DFT results

| Crystal | Symmetry | Case | Theory | HSE06 conduction-band effective mass in the light-mass direction [m0] | Maximum eigenvalue of the electron effective mass tensor at the HSE06 level [m0] | Assured HSE06 electron DOS effective mass [m0] | HSE06 conduction-band complexity factor | Assured electron complexity factor (HSE06) | HSE06 minimum direct CB1–CB2 splitting near the CBM [eV] |
|---|---|---|---|---|---|---|---|---|---|
| SrGeSe2 | Pnma | carriers: electrons | HSE | 0.21 | 1.05 | 0.83 | 2.6 | 2.6 | 0.06 |